Simulation summary

amorphous InGaO_x (In/Ga = 1/2), O atom (bonded to 1 In and 2 Ga; 3.69 Å from the defect) at an O vacancy (charge 0; the missing O was bonded to 3 Ga; nearest metals Ga at 1.6 Å, Ga at 1.7 Å, Ga at 2.3 Å, Ga at 2.9 Å and Ga at 3.1 Å) by HSE06 on r2SCAN geometries (remark: such values missed their lab check; a learned potential made the glass; the sign means little, as η is near 1) => ¹⁷O quadrupole coupling constant (C_Q) 4.84 MHz
amorphous multicomponent oxide with In, Ga and Zn cations in a mole ratio of 2:1:2, O atom (bonded to 2 In and 1 Ga; 3.95 Å from the defect) at an O vacancy holding two H (charge +2; as one H on metal and a hydroxyl; the missing O was bonded to 1 In, 1 Ga and 1 Zn; nearest metals Ga at 1.7 Å, In at 2.3 Å, Zn at 2.4 Å, In at 3.3 Å and Zn at 3.4 Å) by LAK on r2SCAN geometries (remark: such values missed their lab check; a learned potential made the glass) => ¹⁷O quadrupole coupling constant (C_Q) 5.29 MHz
amorphous GaZnO_x (Ga/Zn = 2/1), O atom (bonded to 2 Ga and 1 Zn; 2.55 Å from the defect) at an O vacancy (charge +2; the missing O was bonded to 2 Ga and 1 Zn; nearest metals Ga at 2.1 Å, Zn at 2.1 Å, Ga at 2.5 Å, Zn at 2.8 Å and Ga at 3.1 Å) by LAK on r2SCAN geometries (remark: such values missed their lab check; a learned potential made the glass; includes a lasting rearrangement of the glass) => ¹⁷O quadrupole coupling constant (C_Q) 6.02 MHz
amorphous multicomponent oxide with In, Ga and Zn cations in a mole ratio of 2:3:1, O atom (bonded to 3 Ga; 2.84 Å from the defect) at an O vacancy holding one H (charge -1; as H on metal; the missing O was bonded to 2 In and 2 Ga; nearest metals In at 1.6 Å, In at 2.1 Å, Ga at 2.2 Å, Ga at 2.3 Å and Zn at 3.4 Å) by r2SCAN (remark: such values missed their lab check; a learned potential made the glass; metals trap two of the electrons, and in HSE06 such forms are almost never as stable as charge +1) => ¹⁷O quadrupole coupling constant (C_Q) 5.66 MHz, EFG asymmetry parameter η 0.24
amorphous multicomponent oxide with In, Ga and Zn cations in a mole ratio of 1:2:1, O atom (bonded to 2 In and 1 Zn at 2.04 to 2.15 Å), non-defective cell, melt-quench realization 5 by r2SCAN (remark: such values missed their lab check; a learned potential made the glass) => ¹⁷O quadrupole coupling constant (C_Q) -2.76 MHz, EFG asymmetry parameter η 0.83
amorphous multicomponent oxide with In, Ga and Zn cations in a mole ratio of 1:3:2, O atom (of a hydroxyl; neighbours Ga at 1.91 Å (which has 5 O), Zn at 2.07 Å (5 O); H at 0.971 Å; 0.97 Å from the defect) at interstitial H (charge +1; as a hydroxyl; nearest metals Ga at 2.3 Å, Ga at 2.4 Å, Zn at 2.5 Å, Zn at 2.9 Å and Ga at 3.1 Å) by r2SCAN (remark: such values missed their lab check; a learned potential made the glass; includes a lasting rearrangement of the glass) => ¹⁷O quadrupole coupling constant (C_Q) -6.45 MHz, EFG asymmetry parameter η 0.75
amorphous InZnO_x (In/Zn = 2/1), O atom (bonded to 4 In; 2.84 Å from the defect) at an O vacancy holding one H (charge -1; as H on metal; the missing O was bonded to 3 In; nearest metals In at 1.7 Å, In at 1.9 Å, In at 2.2 Å, In at 3.3 Å and In at 3.7 Å) by HSE06 on r2SCAN geometries (remark: such values missed their lab check; a learned potential made the glass; it may ionize in a larger cell; metals trap two of the electrons, and in HSE06 such forms are almost never as stable as charge +1) => ¹⁷O quadrupole coupling constant (C_Q) -1.87 MHz
amorphous InZnO_x (In/Zn = 1/3), O atom (bonded to 4 Zn; to 3 Zn without the defect; 3.65 Å from the defect) at interstitial H (charge +1; as a hydroxyl; nearest metals Zn at 2.3 Å, Zn at 2.5 Å, In at 2.8 Å, In at 2.8 Å and In at 3.0 Å) by LAK on r2SCAN geometries (remark: such values missed their lab check; a learned potential made the glass; includes a lasting rearrangement of the glass) => ¹⁷O quadrupole coupling constant (C_Q) 2.15 MHz
a-InGaZnO4 model prepared by cooling at 3 K/ps, O atom (bonded to 1 In, 2 Ga and 1 Zn; to 2 Ga and 1 Zn without the defect; 3.83 Å from the defect) at an O vacancy with one H 2.1 Å away (charge -1; as H on metal; the missing O was bonded to 2 In, 1 Ga and 1 Zn; the metals nearest to the vacant site are In at 1.3 Å, In at 2.1 Å, Ga at 2.3 Å, Zn at 2.7 Å and Ga at 3.4 Å) by HSE06 on r2SCAN geometries (remark: such values missed their lab check; a learned potential made the glass; metals trap two of the electrons, and in HSE06 such forms are almost never as stable as charge +1) => ¹⁷O quadrupole coupling constant (C_Q) -4.07 MHz
amorphous multicomponent oxide with In, Ga and Zn cations in a mole ratio of 3:2:1, O atom (bonded to 3 In and 1 Ga; to 4 In without the defect; 1.91 Å from the defect) at an O vacancy (charge +2; the missing O was bonded to 1 In and 2 Ga; nearest metals In at 2.3 Å, Ga at 2.3 Å, Ga at 2.4 Å, In at 2.9 Å and In at 3.4 Å) by r2SCAN (remark: such values missed their lab check; a learned potential made the glass; includes a lasting rearrangement of the glass) => ¹⁷O quadrupole coupling constant (C_Q) -2.52 MHz, EFG asymmetry parameter η 0.74
amorphous InZnO_x (In/Zn = 1/1), O atom (bonded to 2 In and 2 Zn; 3.53 Å from the defect) at an O vacancy with one H 3.6 Å away (charge -1; as H on metal; the missing O was bonded to 1 In and 3 Zn; the metals nearest to the vacant site are In at 2.0 Å, Zn at 2.1 Å, In at 2.4 Å, In at 2.6 Å and Zn at 3.1 Å) by HSE06 on r2SCAN geometries (remark: such values missed their lab check; a learned potential made the glass; it may ionize in a larger cell; metals trap two of the electrons, and in HSE06 such forms are almost never as stable as charge +1) => ¹⁷O quadrupole coupling constant (C_Q) 2.18 MHz
amorphous InZnO_x (In/Zn = 5/1), O atom (neighbours In at 2.08 Å (which has 4 O), In at 2.10 Å (5 O), In at 2.17 Å (6 O); 2.49 Å from the defect) at interstitial H (charge -1; as H on metal; nearest metals In at 1.8 Å, In at 1.9 Å, In at 2.1 Å, Zn at 3.1 Å and In at 3.4 Å) by r2SCAN (remark: such values missed their lab check; a learned potential made the glass; the structure isn't a minimum in HSE06; usually not the lowest form at this charge) => ¹⁷O quadrupole coupling constant (C_Q) 5.43 MHz, EFG asymmetry parameter η 0.37
amorphous InGaO_x (In/Ga = 2/1), O atom (bonded to 2 In and 1 Ga; 2.91 Å from the defect) at an O vacancy (charge +2; the missing O was bonded to 3 In; nearest metals In at 2.3 Å, In at 2.6 Å, Ga at 2.9 Å, In at 3.3 Å and Ga at 3.4 Å) by HSE06 on r2SCAN geometries (remark: such values missed their lab check; a learned potential made the glass; the sign means little, as η is near 1) => ¹⁷O quadrupole coupling constant (C_Q) -5.10 MHz
amorphous GaZnO_x (Ga/Zn = 1/5), O atom (bonded to 1 Ga and 3 Zn; 2.58 Å from the defect) at an O vacancy holding two H (charge 0; as two H on metals; the missing O was bonded to 4 Zn; nearest metals Zn at 2.0 Å, Zn at 2.1 Å, Zn at 2.4 Å, Zn at 2.8 Å and Zn at 2.9 Å) by r2SCAN (remark: such values missed their lab check; a learned potential made the glass; includes a lasting rearrangement of the glass) => ¹⁷O quadrupole coupling constant (C_Q) 2.88 MHz, EFG asymmetry parameter η 0.83
amorphous GaZnO_x (Ga/Zn = 1/1), O atom (bonded to 2 Ga and 2 Zn at 1.92 to 2.11 Å), non-defective cell, melt-quench realization 6 by r2SCAN (remark: such values missed their lab check; a learned potential made the glass) => ¹⁷O quadrupole coupling constant (C_Q) 1.98 MHz, EFG asymmetry parameter η 0.33
amorphous In-Ga oxide (In:Ga = 3:1), O atom (bonded to 4 In at 2.08 to 2.36 Å), defect-free, quenched sample 6 by r2SCAN (remark: such values missed their lab check; a learned potential made the glass) => ¹⁷O quadrupole coupling constant (C_Q) 1.51 MHz, EFG asymmetry parameter η 0.73